Simulation summary

Calculations on SrMn(CO3)2 (P63/mmc) with r²SCAN+U yield a formation enthalpy of -1.9 eV atom⁻¹.
Calculations on Sr2YMnO5 (P21/m) with r²SCAN+U yield a theoretical density of 5.22 g/cm³ and a ΔE vs. competing phases of 71 meV atom⁻¹.
With r2SCAN, we obtain for NbTc2Sb (Fm-3m) a shear modulus of elasticity of 109 GPa and a Young's modulus of 285 GPa.
Calculations on Ca3RuInP4 (P2/m) with r2SCAN yield a net spin moment of 0.0 μB per atom.